DFT results

Sc8Cu2Ag (C2/m, no. 12) | r²SCAN | formation energy: -0.07 eV/atom
Mg2CoPd9 (P4/mmm, no. 123) | r²SCAN | formation energy: -0.30 eV/atom
TiOBr (Pmmn, no. 59) | r²SCAN+U+rVV10 | formation energy: -2.44 eV/atom
Sc2Zn2Ga (Cmmm, no. 65) | r²SCAN | formation energy: -0.47 eV/atom
Fr2NaYCl6 (Fm-3m, no. 225) | r²SCAN+rVV10 | formation energy: -2.52 eV/atom
CaYNi4Si4 (P4/mmm) | r²SCAN | formation energy: -0.76 eV/atom
SrMg2CuAu4 (R-3m, no. 166) | r²SCAN | formation energy: -0.51 eV/atom
BaSrCu3AmO6 (P4mm, no. 99) | r²SCAN | formation energy: -2.01 eV/atom
ScZrSe3 (P-6c2) | r²SCAN | formation energy: -1.73 eV/atom
NiRuZnGa (F-43m, no. 216) | r²SCAN | formation energy: -0.28 eV/atom
C14H12CoN4O5 (C2/m) | r²SCAN+rVV10 | formation energy: -0.27 eV/atom
LiAuI2 (R-3m, no. 166) | r²SCAN+rVV10 | formation energy: -0.60 eV/atom
(N2H6)Br2·2H2O (P2_1/c, no. 14) | r²SCAN+rVV10 | formation energy: -0.66 eV/atom
K3LaNp2Te6 (C2/m, no. 12) | r²SCAN+rVV10 | formation energy: -1.54 eV/atom
Ce2Pt2Pb (P4/mbm) | r²SCAN | formation energy: -1.09 eV/atom
ErWO4Cl (C2/m, no. 12) | r²SCAN | formation energy: -2.85 eV/atom
Mg3TaIr4 (P4/mmm) | r²SCAN | formation energy: -0.62 eV/atom
AgZrSi2O7 (C2) | r²SCAN | formation energy: -2.65 eV/atom
SrRhZn2 (Cmcm, no. 63) | r²SCAN | formation energy: -0.41 eV/atom
Ba2UN3 (Cmme, no. 67) | r²SCAN | formation energy: -1.18 eV/atom
Na(O2)F2 (P-1, no. 2) | r²SCAN+rVV10 | formation energy: -1.22 eV/atom
Sr2CuAsP (Pmmn, no. 59) | r²SCAN+rVV10 | formation energy: -1.03 eV/atom
Y12Co5Te (Immm, no. 71) | r²SCAN | formation energy: -0.23 eV/atom
Rb2NpI4Cl2 (C2/m, no. 12) | r²SCAN+rVV10 | formation energy: -1.73 eV/atom